* PtSiS in Pca2_1, orthorhombic: r2SCAN+rVV10 density 8.72 g/cm^3, formation energy ΔEcp relative to the most competing phases -85 meV per atom, E_coh 5.51 eV/atom
* NaCrTe2 in Fd-3m, cubic: r²SCAN density 5.28 g/cm^3, formation energy ΔEcp relative to the most competing phases 34 meV per atom, E_coh 3.01 eV/atom
* AgTaS3 in Cmcm, orthorhombic: PBE density 6.77 g/cm^3, formation energy ΔEcp relative to the most competing phases 31 meV per atom, E_coh 4.65 eV/atom, total DOS at the Fermi energy 0.025 per eV per atom; vs measured: AgTaS3 (phase not stated): density 6.82 g/cm³ (orthorhombic, layered)
* FeSbO4 in I4_1md, tetragonal: r²SCAN density 6.06 g/cm^3, formation energy ΔEcp relative to the most competing phases -78 meV per atom, E_coh 4.70 eV/atom; vs measured: FeSbO4 (rutile, P42/mnm): density 6 g/cm³ (powder)
* PaPtGe in Cm, no spin: r²SCAN density 13.85 g/cm^3, E_coh 6.28 eV/atom
* Cs3CrF5 in P4/mmm, tetragonal: r2SCAN+U density 3.95 g/cm^3, formation energy ΔEcp relative to the most competing phases 153 meV per atom
* SrPd2Ge2 in I4/mmm, tetragonal: r²SCAN density 7.44 g/cm^3, E_coh 4.28 eV/atom, total DOS at the Fermi energy 0.53 per eV per atom
* RbLiZrF6 in Immm: r²SCAN density 3.62 g/cm^3, formation energy ΔEcp relative to the most competing phases 45 meV per atom, E_coh 5.12 eV/atom